Calculated properties

[DFT-r2SCAN] MgSnAsP (Pna21): mean atomic volume = 26.3 Å³ per atom
[r2SCAN+rVV10] Be1 Cs2 Ge1 Te4 (Fddd, no. 70): mean atomic volume = 38.8 Å³ per atom